Simulation summary

| crystal | symmetry | functional | density of states within about 0.2 eV of the Fermi level [states/eV per atom] |
|---|---|---|---|
| rhombohedral BAl4Sb3As2 | No. 160 | optB88-vdW | 0.061 |